manganese vanadium boride (MnVB₆) in Cm, monoclinic / SOGGA / electronic DOS in a window of about ±0.2 eV centered on the Fermi energy: 0.295 states/eV per atom / near-E_F spin polarization: -1.00 % / maximum local spin moment: 0.738 μ_B
Zn-Al-Ga compound Zn₃Al₄Ga in R3̄m, rhombohedral, sheared by +1.2% between the [11̄00] and [112̄0] axes / HSE06 / electronic DOS in a window of about ±0.2 eV centered on the Fermi energy: 0.266 states/eV per atom
TiTeSe2 in Pm, +3.6% uniaxial strain along [100] / r²SCAN+rVV10 (remark: doubtful: the average over energy may be far from the value at the Fermi level itself, and can even change the other way) / electronic DOS in a window of about ±0.2 eV centered on the Fermi energy: 0.189 states/eV per atom
PtPdSn4 in P4/mmm / TM / electronic DOS in a window of about ±0.2 eV centered on the Fermi energy: 0.367 states/eV per atom
V-Nb-Ga compound V₂NbGa₂ in P4/mbm, tetragonal / optB88-vdW / electronic DOS in a window of about ±0.2 eV centered on the Fermi energy: 0.543 states/eV per atom
Mn2C in Pnnm / PBEsol+SOC / electronic DOS in a window of about ±0.2 eV centered on the Fermi energy: 1.201 states/eV per atom / maximum local spin moment: 1.536 μ_B / maximum magnitude of the site-projected orbital moment: 0.020 μ_B
Sr-Au-Zn compound SrAu₂Zn₂ in P4/nmm, tetragonal / PBEsol (remark: doubtful) / electronic DOS in a window of about ±0.2 eV centered on the Fermi energy: 0.451 states/eV per atom
Mo-W-Ni compound Mo₂W₃Ni in Amm2, orthorhombic, under an applied pressure of 8 GPa / SCAN+rVV10 / electronic DOS in a window of about ±0.2 eV centered on the Fermi energy: 1.073 states/eV per atom
Ba₂Sc₂P₂O in I4/mmm, tetragonal / PBEsol / electronic DOS in a window of about ±0.2 eV centered on the Fermi energy: 0.665 states/eV per atom
A15 niobium-germanium / r2SCAN / electronic DOS in a window of about ±0.2 eV centered on the Fermi energy: 1.359 states/eV per atom
Eu-Cu-Bi compound EuCuBi in P6₃/mmc, hexagonal / PBEsol (remark: doubtful: the average over energy may be far from the value at the Fermi level itself, and can even change the other way) / electronic DOS in a window of about ±0.2 eV centered on the Fermi energy: 1.406 states/eV per atom / near-E_F spin polarization: 96.09 %
Ta-Ti-Co compound TaTiCo₂ in P4/mmm, tetragonal, -4.5% [001] uniaxial strain / LDA / electronic DOS in a window of about ±0.2 eV centered on the Fermi energy: 1.179 states/eV per atom / average band velocity magnitude at E_F: 3.417 10⁵ m/s
Ba3O in Cmme / PBEsol / electronic DOS in a window of about ±0.2 eV centered on the Fermi energy: 1.225 states/eV per atom / polycrystalline shear modulus in the Voigt-Reuss-Hill approximation: 5.27 GPa / Hill-averaged Young's modulus: 13.31 GPa / Hill-averaged Poisson ratio: 0.263 / longitudinal wave speed c_L in a polycrystal: 2.166 km s⁻¹ / isotropic aggregate V_S: 1.228 km s⁻¹
scandium indium nitride (Sc₂InN) in R3̄m, rhombohedral, +1% [0001] uniaxial strain / AM05 / electronic DOS in a window of about ±0.2 eV centered on the Fermi energy: 0.529 states/eV per atom / average band velocity magnitude at E_F: 4.429 10⁵ m/s
Y4BiSb3 in Cmmm, at 2 GPa / OFR2 / electronic DOS in a window of about ±0.2 eV centered on the Fermi energy: 0.125 states/eV per atom
CGeSi₃ in C2/m, monoclinic, under an applied pressure of 8 GPa / GFN1-xTB (tight binding) / electronic DOS in a window of about ±0.2 eV centered on the Fermi energy: 0.114 states/eV per atom
niobium tin sulfide (NbSnS₄) in P2/m, monoclinic, lattice fixed to that of NbPtS₄ / r²SCAN+D3(BJ) / electronic DOS in a window of about ±0.2 eV centered on the Fermi energy: 0.444 states/eV per atom
Rh-Ag-Cu-Al compound Rh₃AgCu₂Al₂ in Pmmm, orthorhombic, +1.6% [010] uniaxial strain / PBEsol / electronic DOS in a window of about ±0.2 eV centered on the Fermi energy: 0.376 states/eV per atom / E(ε) − E(0): 2.428 meV atom⁻¹ / uniaxial stress σ (positive in tension): 3.649 GPa
rubidium vanadium bromide (Rb₂VBr₅) in I4mm, tetragonal, uniaxial strain ∥ [001]: -2.4%, transverse dimensions constant / PBEsol (remark: doubtful: the average over energy may be far from the value at the Fermi level itself, and can even change the other way) / electronic DOS in a window of about ±0.2 eV centered on the Fermi energy: 0.812 states/eV per atom
B2 TiRu, -1.5% [111] uniaxial strain / v2-sregTM / electronic DOS in a window of about ±0.2 eV centered on the Fermi energy: 0.244 states/eV per atom / average band velocity magnitude at E_F: 7.198 10⁵ m/s
yttrium germanide (YGe₂) in I4₁/amd, tetragonal / HSE06 / electronic DOS in a window of about ±0.2 eV centered on the Fermi energy: 0.290 states/eV per atom
barium palladium fluoride (Ba₂PdF₆) in I4/mmm, tetragonal / LDA (remark: doubtful: a missing or small moment may come from starting with too little spin, or none) / electronic DOS in a window of about ±0.2 eV centered on the Fermi energy: 0.158 states/eV per atom
Mo-V compound Mo₃V₂ in P4/mmm, tetragonal / BEEF-vdW / electronic DOS in a window of about ±0.2 eV centered on the Fermi energy: 0.657 states/eV per atom
Sr-Mg-Li-Ga compound SrMgLi₂Ga₂ in P3̄m1, trigonal / r2SCAN / electronic DOS in a window of about ±0.2 eV centered on the Fermi energy: 0.430 states/eV per atom